We ran r²SCAN on a neutral V_Nb center (site 2 of 2) in ordered Ta0.2Nb0.8C (R-3m) (40-atom host supercell, chemical potentials taken from the elemental phases) and found that its formation energy is 4.68 eV.
When a neutral Sb_In center (site 4 of 4) in In2AlAsSb2 (Pm) (24-atom host supercell, chemical potentials taken from the elemental phases) is calculated with PET-OMat-S (machine-learned potential), the formation energy is 1.14 eV.